Computed values

r2SCAN+rVV10 with HSE06 band edges run on Ag(100) (Fm-3m) on a CuI(110) (F-43m) substrate (remark: this method failed a lab check: a barrier's change between two metals on one substrate) finished: barrier height Φ_Bn = 1.59 eV, barrier height Φ_Bp = 0.967 eV
r2SCAN+rVV10 with HSE06 band edges run on Pnma PtSi(100) on P63/mmc YCuO2(11-20), fit 3 (remark: this method failed a lab check: a barrier's change between two metals on one substrate) finished: barrier height Φ_Bn = 1.35 eV, barrier height Φ_Bp = 2.58 eV